Computed values

According to r2SCANh, BiLaO2Cl2 (P4mm) has a calculated band gap of 3.59 eV.